Q: What does DFT-HSE06 give for ordered Sn₀.₂₅Si₀.₇₅ (space group No. 31)?
A: The calculated band gap is 0.75 eV.

Task: estimate the PBE0 result for InGaPSb (space group No. 25) (remark: doubtful: the run may have ended in a false, metastable or unconverged electronic or spin state).
Answer: calculated band gap 0.29 eV

Task: estimate the DFT-r2SCAN result for LaY₂AlO₆ (space group No. 146).
Answer: calculated band gap 4.65 eV

Task: estimate the rev-vdW-DF2 result for a sheet of PbBr2 (two layers, parallel, Br over a deeper Br).
Answer: calculated band gap 2.57 eV

Q: What does DFT-HSE06 give for a nanosheet of BiSbSe₃ (180°-twisted bilayer, Se-on-Se stacking)?
A: The calculated band gap is 0.92 eV.

Task: estimate the PBE0@PBE result for a sheet of WO2 (two layers, turned 180°, O over O).
Answer: calculated band gap 2.74 eV

Q: What does HSE06@PBE give for LaTaO₄ (space group No. 15)?
A: The calculated band gap is 5.94 eV.

Task: estimate the LAK result for MnCdSn2N2P2 (space group P3m1) (1 + 1 superlattice).
Answer: calculated band gap 0.00 eV